Computed values

1. dissociation of adsorbed H2O into adsorbed OH and H on Ru(0001) at an EtCp precoverage of 1.9 nm⁻², simulation cell of 1.59 nm² in the surface plane: RPBE//rev-vdW-DF2 reverse barrier height, Eb,rev, from products at infinite separation on the surface 1.18 eV
2. a-InGaZnO (In:Ga:Zn = 4:2:3), O atom (neighbours In at 2.14 Å (which has 4 O), In at 2.17 Å (6 O), In at 2.37 Å (6 O), In at 2.38 Å (7 O); 2.74 Å from the defect) at an O vacancy holding one H (charge +1; as H on metal; the missing O was bonded to 2 In and 2 Zn; nearest metals Zn at 1.8 Å, Zn at 1.9 Å, In at 2.0 Å, In at 2.6 Å and In at 3.7 Å): r²SCAN (remark: not checked against measurements; a learned potential made the glass; without the cell's charged background, about 0.2 eV higher per unit of positive charge; with the core hole its sign may differ) O 1s XPS binding energy shift (initial-state approximation) referenced to the mean of all O sites in the defect-free film 0.34 eV, O 1s binding energy shift without final-state effects, relative to the same atom in the absence of the defect 0.44 eV
3. Ag at the Mo(001)/TiN(001) coincidence interface, most compressed Mo site, solute density 1/0.79 nm⁻², coincidence cell 8:9, twist 45°, ε(TiN) = -0.7%, -0.7%: r²SCAN (remark: not checked against measurements; an idealized interface, with no sites tried inside the TiN) E_seg relative to a substitutional site in bulk Mo (negative if bound) -0.45 eV
4. cubic boron nitride, copper at an interstitial site: r²SCAN with HSE06 band edges (remark: a lower state may be missing; less sure for a partly filled d or f shell; the host's gap may be too narrow) (+2/+1) level relative to the valence band maximum 0.40 eV, (+2/+1) level's depth below the conduction band minimum 5.39 eV